Formula	Space group	System	Method	Remark	Result
reaction [Ag(NH3)(H2O)3]⁺ + NH3 ⇌ [Ag(NH3)2]⁺ + 3 H2O in water	-	-	ωB97M-V/C-PCM//B3LYP-D4 with no outer waters	the same calculation in ωB97M-V/SMD missed its lab check	log10 of the stability constant at 25 °C 7.1
methylated amorphous SiO2 (a model of SiOCH), with 2.8 Si-CH3 and 1.4 OH per nm²	-	reaction O-[C4H12NSi]* + MoCl5 → O-MoCl4* + [C4H12NSi]Cl at a full inhibitor layer of bis(dimethylamino)dimethylsilane (bound by SiMe2(NMe2)2 + H* → SiC4H12N* + C2H7N; 0.7 per nm²), 1.45 nm² cell	r²SCAN+rVV10	not checked against measurements; one patch of a glass that a learned potential made; the slab may have a lower form	saddle-point energy relative to the isolated reactants 2.00 eV; ΔE_rxn (separated reactants → adsorbed products) -0.61 eV; ΔE_rxn (separated reactants → separated products) 0.08 eV
α-aluminum oxide	#167	(N_O–N_O) defect complex, charge -1, spin 1/2, about C1 symmetry, nucleus: N with 4 Al at 1.87 to 1.99 Å, part of the defect and with the most spin	r²SCAN on HSE06 geometries	-	¹⁴N quadrupole coupling constant e²qQ/h 4.35 MHz; integrated spin magnetization in the atom's Voronoi volume 0.604 electrons
amorphous multicomponent oxide with In, Ga and Zn cations in a mole ratio of 3:1:2	-	In atom (bonded to 5 O; 3.99 Å from the defect) at an O vacancy (charge +2; the missing O was bonded to 2 In and 2 Zn; nearest metals Zn at 1.9 Å, In at 2.2 Å, In at 2.3 Å, Zn at 2.5 Å and In at 3.6 Å)	DFT (r2SCAN)	such values missed their lab check, which had only other elements; a learned potential made the glass	QCC C_Q for In-115 -169 MHz; asymmetry parameter of the nuclear quadrupole interaction 0.62
IrO(acac)(ads) on Ir(111)	-	acac: acetylacetonate	rev-vdW-DF2	this method missed its lab check	energy of formation from Ir(s), CH4(g), H2O(g) and H2(g) 6.03 eV
O interstitial at the coincidence-site-lattice interface between RuAl(110) and Si-terminated 3C-SiC(111)	-	1 solute per 1.64 nm², 13:20 surface unit cell match, twist angle 16.1°, SiC strain 0.8% and -1.3%	RPBE	not checked against measurements; an idealized interface, with no sites tried inside the SiC	lowest segregation energy relative to an interstitial site in bulk RuAl (negative = favored) -2.49 eV
reaction CoCp(CO)2* + O* → CoCp(CO)* + CO2* on Co(0001)	-	-	harmonic transition-state theory on RPBE//rev-vdW-DF2	only an estimate, as no saddle converged	log10 of the forward reaction rate per site in s⁻¹ at unit coverages and 200 °C 6.5; log10 of the forward reaction rate per site in s⁻¹ at unit coverages and 300 °C 7.7; log10 of the forward reaction rate per site in s⁻¹ at unit coverages and 400 °C 8.6; log10(k_rev/s⁻¹) at 300 °C, per site at unit coverages 4.3
clean (111) facet of Cu2O	-	ordered monolayer of the phosphonic acid C11H26NO3P (R-PO(OH)2 → RPO3H* + H*, R = 11-aminoundecyl, H* on a surface anion), areal density 4.84 nm⁻², 3-molecule supercell	r²SCAN+rVV10 on rev-vdW-DF2 geometries	not checked against measurements; a non-stoichiometric surface may be more stable; not every molecule is bonded to the surface; protons moved, so the layer isn't quite the equation's product; includes a rearrangement of the surface	SAM formation energy per molecule vs the unfunctionalized surface and gas-phase precursor (negative if exothermic) -3.08 eV
zincblende Ge0.5Si0.5	-	point defect Zr_Si, ordered configuration, 1×10²⁰ cm⁻³ neutral defects, Zr displaced from the lattice site on relaxation	r²SCAN + T-matrix and Boltzmann transport	this method missed its lab check; the real, disordered material conducts heat much less well	LTC at 300 K with the defect modelled solely by its mass difference ΔM 73.2 W/m·K; lattice thermal conductivity at 300 K with defect scattering from force-constant changes only 39.7 W/m·K
dissociation of adsorbed N2 into 2 adsorbed N atoms on Al/Co-terminated CoAl(110)	-	-	optB88-vdW//rev-vdW-DF2	not checked against measurements	energy of reaction with all species adsorbed separately -0.61 eV
amorphous In-Ga-Zn oxide (In:Ga:Zn = 2:1:1)	-	O atom (bonded to 2 In and 1 Ga; 3.41 Å from the defect) at interstitial H (charge -1; as a hydroxyl; nearest metals Zn at 2.3 Å, In at 2.6 Å, In at 2.7 Å, In at 3.0 Å and In at 3.0 Å)	LAK on r²SCAN geometries	such values missed their lab check; a learned potential made the glass; it may ionize in a larger cell; metals trap two of the electrons, and in HSE06 such forms are almost never as stable as charge +1	oxygen-17 quadrupolar coupling C_Q 4.88 MHz
molybdenite (molybdenum disulphide)	#194	point defect Br_S	DD-RSH-CAM	this method missed its lab check	highest stable charge q 1 e
gaseous CoCp(CO)(N2)	-	name: carbonyl(cyclopentadienyl)(dinitrogen)cobalt	ωB97M-V//ωB97X-D3(BJ)	not checked against measurements; the double hybrid and the other functionals disagree; a ground state's spin is unsure	adiabatic ionization potential 6.49 eV
β-Ga2O3	C2/m	F on O's site next to interstitial H, charge 0, on the O site with 3 Ga at 1.84 to 1.94 Å	DFT (r2SCAN)	such values missed their lab check	initial-state O 1s core-level binding-energy shift relative to the perfect crystal (single atom 2.6 Å from the defect center, lower value of the 2 inequivalent sites at that distance) -0.60 eV; mean O 1s BE shift vs. defect-free bulk in the initial-state approximation (2 atoms 2.6 Å from the defect centre, higher-valued of 2 groups at this distance) -0.17 eV; O 1s EB(defective) − EB(pristine) in the initial-state picture for an atom 2.8 Å from the defect centre -0.21 eV; initial-state O 1s core-level binding-energy shift relative to the perfect crystal (single atom 2.9 Å from the defect center, lower value of the 2 inequivalent sites at that distance) 0.07 eV; O 1s BE(defective) − BE(pristine), initial state only, single atom, higher-valued of 2 kinds of site at 2.9 Å from the defect centre 0.25 eV; O 1s EB(defective) − EB(pristine) in the initial-state picture for an atom 3.3 Å from the defect centre 0.23 eV
InF3 (01-12) surface	-	reaction In(py)* + 3 F* → In vacancy + InF3(py)(g) (py = pyridine) at a top In atom (originally bonded to 6 F), 1.17 nm² surface cell	rev-vdW-DF2//r²SCAN+rVV10	not checked against measurements	energy to desorb the etch product 3.89 eV
hydroxylated anatase TiO2 (001) facet with 4.7 singly coordinated OH groups per nm²	-	C atom (in C9H21O6Ti; bonded to H, O and 2 C; one of 2 alike) of the adsorbed product of the step O-Ti(OiPr)3* + O3 → O-Ti(OiPr)2(OCMe2-OOOH)* (earlier: Ti(OiPr)4 binds at O-H and loses OiPr as iPrOH), surface coverage 0.78 nm⁻²	PBEsol ΔSCF on r²SCAN+rVV10 geometries	its lab check passed, but had no case like this; the real surface's full reconstruction is left out; the product may have lower forms	C 1s binding energy (referenced to the vacuum level of the adsorbate-free surface, calibrated to one measured line) 291.33 eV